First-principles data

amorphous HfO2 with 6.7 OH/nm², reaction O-H* + Y(MeCp)3 → O-Y(MeCp)2* + MeCpH (Y(MeCp)3 = tris(methylcyclopentadienyl)yttrium) at a full inhibitor layer of butanethiol (bound by BuSH + OH* → C4H9S* + H2O; 3.3 per nm²), less one molecule per cell,, 1.19 nm² supercell, gas pressure 10 Pa by transition-state theory on rev-vdW-DF2//r2SCAN+rVV10 (remark: not checked against measurements; one patch of a glass that a learned potential made; the separated products may be too high; with estimated vibrations) => −k_B d ln k_des/d(1/T) of the gaseous product at 250 °C 0.81 eV, log10 of the rate coefficient for desorption of the gaseous product in s⁻¹ at 250 °C 9.3
amorphous SiO2 with 4.1 OH per nm², reaction C4H7O2* + H2 → nPrCOOH + H* at a full inhibitor layer of butanoic acid (bound by nPrCOOH + OH* → C4H7O2* + H2O; 3.4 per nm²), 1.45 nm² cell, gas at 10 Pa by transition-state theory on HSE06-D3(BJ)//r2SCAN+rVV10 (remark: r2SCAN+rVV10 missed its lab check on layers' densities and losses; one patch of a glass that a learned potential made; the slab has a lower form) => −k_B d ln k_des/d(1/T) of the gaseous product at 250 °C 0.73 eV, log10 of the rate coefficient for desorption of the gaseous product in s⁻¹ at 250 °C 10.6
a-Si3N4 with 4.3 NH2/nm² and 4.3 NH/nm², reaction N-H* + Ru(EtCp)2 → N-Ru(EtCp)* + EtCpH (Ru(EtCp)2 = bis(ethylcyclopentadienyl)ruthenium) at a full inhibitor layer of (3-aminopropyl)triethoxysilane (bound by APTES → SiC9H22NO3* + H*; 1.7 per nm²), less one molecule per cell,, 1.16 nm² supercell, gas pressure 10 Pa by transition-state theory on HSE06-D3(BJ)//r2SCAN+rVV10 (remark: not checked against measurements; its edge-sharing tetrahedra may be unusually reactive; one patch of a glass that a learned potential made; the separated products may be too high; the slab has a lower form; with estimated vibrations) => −k_B d ln k_des/d(1/T) of the gaseous product at 250 °C 0.75 eV, log10 of the rate coefficient for desorption of the gaseous product in s⁻¹ at 250 °C 11.2